{"formula": "interstitial Ru in PSG, P/Si = 0.125", "case": "EF = Eg/2 above the VBM", "xc": "PBEsol on r2SCAN geometries", "remark": "not checked against measurements; the glass is a bond-switching model", "most stable charge state [e]": 0.00}
{"formula": "amorphous InGaZnO4 with one added Ca atom", "case": "EF = Eg/2 above the VBM", "xc": "r2SCAN", "remark": "not checked against measurements; a learned potential made the glass", "most stable charge state [e]": 2}
{"formula": "amorphous Ga2O3 with one added K atom", "case": "EF = Eg/2 above the VBM", "xc": "DD-PBE0 on r2SCAN geometries", "remark": "not checked against measurements; a learned potential made the glass", "most stable charge state [e]": 1}
{"formula": "amorphous HfO2 with one added Rh atom", "case": "EF = Eg/2 above the VBM", "xc": "HSE06 on r2SCAN geometries", "remark": "not checked against measurements; a learned potential made the glass", "most stable charge state [e]": 1}